Crystal & Symmetry & Case & Method & Surface energy σ [J/m2] \\
\hline
V₄Mo₄Cr & I4/mmm & (110) surface plane, 19.2 Å film & PBEsol & 2.88 \\